DFT results

N on O's site in amorphous InGaZnO4 (charge 0, with N bonded to Ga at 1.89 Å, Zn at 1.98 Å, In at 2.15 Å) was studied in r2SCAN (remark: a learned potential made the glass), where its Bader charge of that N equals -1.14 e.